With HSE06-D3(BJ)//r2SCAN+rVV10, we obtain for the reaction Hf-N-H* + AlCl3 → Hf-N-AlCl2* + HCl (next cycle's ligand exchange; following N-H* + HfCl4 → N-HfCl3* + HCl and then N-HfCl3* + NH3 → N-HfCl2(NH2)* + HCl and then N-HfCl2(NH2)* + NH3 → N-HfCl(NH2)2* + HCl and then N-HfCl(NH2)2* + NH3 → N-Hf(NH2)3* + HCl; the grafted Hf is bonded to one N and two NH2 of the surface) on β-Si3N4(0001) with 6.0 NH2 and 6.0 NH per nm² (1.50 nm² cell) (remark: not checked against measurements) an energy of adsorption before reaction, with negative values for bound states of -3.35 eV, an energy change on going from the separated reactants to the separated products of -1.62 eV, an E_rxn with the gaseous product still adsorbed, relative to the separated reactants of -2.10 eV and an energy cost of desorbing the gaseous product from the surface of 0.49 eV. Calculations on the reaction O-H* + BuCHCH2 → O-(BuCHCH2·H)* (BuCHCH2 = 1-hexene) on amorphous HfO₂ surface bearing 6.7 OH groups per nm² (1.19 nm² cell) with r2SCAN+rVV10 (remark: this method missed its lab check on barriers; one patch of a glass that a learned potential made) yield an activation energy from the adsorbed state of 1.68 eV and an apparent activation energy relative to the separated reactants of 0.80 eV. With HSE06, we obtain for an O vacancy near the interface of Al2O3 on Ga-terminated GaAs(001) (0.1 Å into the amorphous Al2O3 from interface 1, the upper cation-terminated (001) face of GaAs against Al2O3, total charge 0, reaction: the O vacancy + H2 → 2 H on its cations) (remark: one path at one site in one model; not checked against measurements) an activation barrier in the forward direction of 0.30 eV, an activation energy for the reverse reaction, Ea,r of 1.40 eV and an energy difference between final and initial states, E_f − Ei of -1.10 eV. Calculations on the etch step *Ga + *OH + HCl(g) + H2O(g) → *Ga-Cl + H2O(g) + H2O(g) (HCl turning OH into H2O, with H2O as the proton's relay) on GaN(10-10), with one OH on each top Ga and one H on each top N (0.99 nm² cell) with r2SCAN+rVV10 yield a Ga-Cl distance at the transition state (a bond that the reaction forms) of 2.36 Å, a O-H distance at the transition state (a bond that the reaction forms, shorter of two) of 0.97 Å, a O-H distance at the transition state (a bond that the reaction forms, longer of two) of 0.98 Å, a scissile Cl–H bond length in the transition structure of 2.28 Å, a scissile O–H bond length in the transition structure of 1.77 Å and a scissile O–Ga bond length in the transition structure of 2.55 Å. Calculations on the reactant complex of the gas-phase ligand exchange Pt(MeCp)(CH3)3 + Al(CH3)2Cl → Pt(MeCp)(CH3)2Cl + Al(CH3)3 (singlet) with PBE0-D3(BJ)//ωB97X-D3(BJ) (remark: not checked against measurements) yield a relative enthalpy at 298 K (vs. separated reactants) of -24.6 kJ mol⁻¹. With r²SCAN, we obtain for an extra Mo atom in amorphous Si2N2O (charge +3, Fermi level at mid-gap, mean over cells' lowest sites) (remark: not checked against measurements; a learned potential made the glass; the guest binds to a flaw of the glass in some cells) a heat of solution relative to bulk Mo of 6.54 eV and a solution energy relative to an isolated Mo atom of 0.92 eV. Calculations on cubic BaNbO₃ (r2SCAN structure) with HSE06 + Boltzmann transport with a constant mean free path (remark: not checked against measurements) yield an orbital MR (B ⊥ I, Bλ = 100 T nm, three-axis average) of 0.42 %, an orbital MR (B ⊥ I, Bλ = 1000 T nm, three-axis average) of 13 %, a longitudinal Lorentz-force magnetoresistance Δρ/ρ0 (three-axis mean, B × mean free path = 100 T nm) of 0.18 % and a longitudinal Lorentz-force magnetoresistance Δρ/ρ0 (three-axis mean, B × mean free path = 1000 T nm) of 2.3 %. Calculations on an isolated pair of neutral Mg and Ca atoms (lowest electronic state found, relative to the separate atoms) with scalar-relativistic MP2 (remark: not checked against measurements) yield an E_int at R = 2.2 Å of 3.364 eV, an E_int at R = 3.25 Å of 0.144 eV and an E_int at R = 3.5 Å of 0.016 eV. With r2SCAN + Boltzmann transport with a constant relaxation time, we obtain for orthorhombic NbPtGe (Pnma, No. 62) (r2SCAN structure, axes b < a < c) (remark: this method missed its lab check on Hall coefficients for a constant mean free path) a 295 K ordinary Hall coeff. (low field, B along a, − for electrons, + for holes) of -4.51 ×10⁻¹⁰ m³/C, a low-field Hall coefficient R0 for H ∥ b at T = 295 K of -7.55 ×10⁻¹⁰ m³/C, a low-field ordinary RH (295 K, H ∥ c) of -1.57 ×10⁻¹⁰ m³/C and an ordinary RH at 295 K (low-field limit, directional average, negative if electron-like) of -4.54 ×10⁻¹⁰ m³/C. With transition-state theory on ωB97M-V//r2SCAN+rVV10 with a CCSD(T) cluster correction, we obtain for the etch step (*NH)2(*O)SiF + HF(g) → (*NH)(*O)SiF2···*NH2 (HF adding across the Si-N back bond; NH in place of two of the site's O neighbours) on OH-terminated α-cristobalite SiO₂(101) (4.9 single silanols/nm²) (1.63 nm² cell) (remark: r2SCAN+rVV10 missed its lab check on barriers; a lower path may exist) a common logarithm of the reaction frequency per free site in s⁻¹ at 25 °C, gas supplied at 1 Torr of -7.4, a common logarithm of the reaction frequency per free site in s⁻¹ at 250 °C, gas supplied at 1 Torr of -3.3, a common logarithm of the reaction frequency per free site in s⁻¹ at 600 °C, gas supplied at 1 Torr of -1.1, a log10(k/s⁻¹) from the adsorbed state at 25 °C of -3.2, a log10(k/s⁻¹) from the adsorbed state at 250 °C of 3.7 and a log10(k/s⁻¹) from the adsorbed state at 600 °C of 7.3. With HSE06 on r2SCAN geometries, we obtain for an O atom (bonded to 1 In and 3 Zn; 2.81 Å from the defect) at an O vacancy holding one H (charge -1; as H on metal; the missing O was bonded to 2 Ga and 1 Zn; nearest metals Ga at 1.4 Å, Ga at 1.4 Å, Zn at 1.9 Å, Ga at 3.8 Å and In at 3.8 Å) in low-density a-InGaZnO₄ model with ρ = 5.24 g·cm⁻³ (remark: such values missed their lab check; a learned potential made the glass; metals trap two of the electrons, and in HSE06 such forms are almost never as stable as charge +1) an oxygen-17 quadrupolar coupling C_Q of 1.15 MHz. With r2SCAN+rVV10, we obtain for one Mg atom on suspended single-layer 1H-MoSe₂ with two adjacent Se2 double vacancies, each an empty column (remark: this method missed its lab check) a maximum binding energy over all sites, relative to the free atom (positive = bound) of 2.43 eV, a saddle-point energy for passing through, measured from the free-atom limit of -1.78 eV, an E_f at the lowest-energy site (μ_Mg = bulk Mg) of -0.62 eV, an energy relative to bulk Mg at the transition state for passing through of 0.03 eV, an energy change from an adatom on the pristine sheet to the most stable site of -2.00 eV and an energy at the top of the pass-through path measured from the adatom state on the pristine monolayer of -1.36 eV.